Simulation summary

| Compound | Space group | Case | Method | Result |
|---|---|---|---|---|
| Ru1 Se2 Y4 | Cmcm | 99Ru nuclear gamma resonance (NGR) spectrum | r²SCAN+rVV10 | isomer shift (IS) at the Ru site relative to Ru metal 0.09 mm/s; Ru quadrupole coupling constant -0.90 mm/s; EFG tensor eigenvalue V_zz for Ru -11.6 ×10²¹ V/m²; η of the EFG at Ru 0.02 |
| Ga2 Ir1 Ru1 | P4/mmm | 99Ru nuclear gamma resonance (NGR) spectrum | r2SCAN | isomer shift (IS) at the Ru site relative to Ru metal -0.61 mm/s; Ru quadrupole coupling constant 0.19 mm/s; EFG tensor eigenvalue V_zz for Ru 2.40 ×10²¹ V/m²; η of the EFG at Ru 0.00 |
| C1 La2 Ru1 Zn1 | P4/mmm | 99Ru nuclear gamma resonance (NGR) spectrum | r2SCAN | isomer shift (IS) at the Ru site relative to Ru metal -0.01 mm/s; Ru quadrupole coupling constant -2.14 mm/s; EFG tensor eigenvalue V_zz for Ru -27.6 ×10²¹ V/m²; η of the EFG at Ru 0.00 |
| Ag1 La5 Ru1 | C2/c | 99Ru nuclear gamma resonance (NGR) spectrum | r2SCAN | isomer shift (IS) at the Ru site relative to Ru metal 0.19 mm/s; Ru quadrupole coupling constant -1.10 mm/s; EFG tensor eigenvalue V_zz for Ru -14.2 ×10²¹ V/m²; η of the EFG at Ru 0.79 |
| Ag2 Ru1 Y5 | Pbam | 99Ru nuclear gamma resonance (NGR) spectrum | r2SCAN | isomer shift (IS) at the Ru site relative to Ru metal 0.23 mm/s; Ru quadrupole coupling constant 1.11 mm/s; EFG tensor eigenvalue V_zz for Ru 14.4 ×10²¹ V/m²; η of the EFG at Ru 0.97 |
| Ru2 Si3 Y3 | Cmcm | 99Ru nuclear gamma resonance (NGR) spectrum | r2SCAN | isomer shift (IS) at the Ru site relative to Ru metal -0.26 mm/s; Ru quadrupole coupling constant -0.40 mm/s; EFG tensor eigenvalue V_zz for Ru -5.18 ×10²¹ V/m²; η of the EFG at Ru 0.36 |
| Fe3 Rh12 Ru1 | P4/mmm | 99Ru nuclear gamma resonance (NGR) spectrum | r2SCAN | isomer shift (IS) at the Ru site relative to Ru metal -0.08 mm/s; Ru quadrupole coupling constant -0.03 mm/s |
| Ca2 Nb1 O6 Ru1 | P2_1/m | 99Ru nuclear gamma resonance (NGR) spectrum | r2SCAN | isomer shift (IS) at the Ru site relative to Ru metal -0.59 mm/s; Ru quadrupole coupling constant 0.29 mm/s; EFG tensor eigenvalue V_zz for Ru 3.69 ×10²¹ V/m²; η of the EFG at Ru 0.24 |
| Hf1 Ru1 Zr1 | I4mm | 99Ru nuclear gamma resonance (NGR) spectrum | r2SCAN | isomer shift (IS) at the Ru site relative to Ru metal -0.07 mm/s; Ru quadrupole coupling constant -0.01 mm/s; EFG tensor eigenvalue V_zz for Ru -0.167 ×10²¹ V/m²; η of the EFG at Ru 0.00 |
| Ru2Be3 | P4/mbm | 99Ru Mössbauer spectrum | r2SCAN | isomer shift (IS) at the Ru site relative to Ru metal -0.28 mm/s; Ru quadrupole coupling constant -0.45 mm/s; EFG tensor eigenvalue V_zz for Ru -5.77 ×10²¹ V/m²; η of the EFG at Ru 0.67 |
| Fe1 Ga2 Mn1 Ru4 | P4/mmm | 99Ru nuclear gamma resonance (NGR) spectrum | r2SCAN | isomer shift (IS) at the Ru site relative to Ru metal -0.38 mm/s; Ru quadrupole coupling constant -0.02 mm/s |
| C1 Ga2 La1 Ru2 | P4/mmm | 99Ru nuclear gamma resonance (NGR) spectrum | r2SCAN | isomer shift (IS) at the Ru site relative to Ru metal -0.39 mm/s; Ru quadrupole coupling constant 0.32 mm/s; EFG tensor eigenvalue V_zz for Ru 4.16 ×10²¹ V/m²; η of the EFG at Ru 0.04 |